Calculations on CaMgF4 in I4_1/a, No. 88 with r²SCAN yield a theoretical E_g (direct) of 7.983 eV.

Calculations on BiGaO3 in Pcca, No. 54 ((010)-plane biaxial strain: -0.75%) with LMBJ yield a theoretical E_g (direct) of 3.383 eV.